Calculations on KBaCrF6 (space group F-43m) (double counting: following, kelvin: 600) with PBEsol+DMFT at 600 K, paramagnetic yield a paramagnet's largest lasting local moment along one axis by DMFT of 2.9 μB and a largest instantaneous local moment along one axis by DMFT of 3.00 μB.